Computed values

Formula; Space group; Method; Result
Hf2PdCu; P4/mmm; DFT (r2SCAN); "lightness in the CIE L*a*b* color space 78; a* value 3; b* value 9; chroma (C*ab) 10"
NiInGaF6; P312; r2SCAN+U; Curie–Weiss θ -1.1 K
C16H12O2S2; P21/c; r2SCAN+rVV10; "mean atoms-in-molecules (AIM) charge on C 0.08 e; mean atoms-in-molecules (AIM) charge on H 0.06 e; mean atoms-in-molecules (AIM) charge on O -1.16 e; mean atoms-in-molecules (AIM) charge on S 0.20 e"
Cu2OI; I-42d; DFT (r2SCAN); formation energy per atom -0.4 eV/atom